DFT results

1. TiNiAl6 (C2/m, #12), C2/m ordering, 50% unlike pairs: PBEsol calculated VBM–CBM gap 0.00 eV
2. CuGeF4 (C2/c), at 6 GPa: r²SCAN0 calculated VBM–CBM gap 4.43 eV